Calculated properties

[r2SCANh] ordered Ba₀.₀₆₂₅Ca₀.₉₃₇₅GeO₃ in Cm, No. 8: ΔEf = -2.46 eV per atom
[DFT (r2SCAN)] SbO₅P in C2/c, No. 15: ΔEf = -1.93 eV per atom
[DFT (r2SCAN)] La₄N₃F in Cmmm, No. 65: ΔEf = -1.94 eV per atom
[DFT (r2SCAN)] CaSe₃ in P4̄2₁m, No. 113: ΔEf = -1.00 eV per atom
[r2SCAN+rVV10] Zr₃CaSr₂O₉ in P4/mmm, No. 123: ΔEf = -3.56 eV per atom
[DFT (r2SCAN)] Ru₁₆CrBi₇O₄₈ in P3̄1m, No. 162: ΔEf = -1.19 eV per atom
[DFT (PBEsol)] Pd₇W in I4/mmm, No. 139: ΔEf = -0.10 eV per atom
[DFT (r2SCAN)] AlCuGd in P6̄2m, No. 189: ΔEf = -0.44 eV per atom
[r2SCAN+U] manganosite (MnO): ΔEf = -1.97 eV per atom; vs measured: formation enthalpy -92 kcal/mol (manganosite, 298 K)
[hybrid DFT (HSE06)] spinel Ni₂GeO₄: ΔEf = -1.64 eV per atom
[DFT (r2SCAN)] Ca2Nd2NiMnO8 in P21: ΔEf = -2.88 eV per atom
[r2SCANh] Zn8(TeO)(O2)7 in R3: ΔEf = -0.73 eV per atom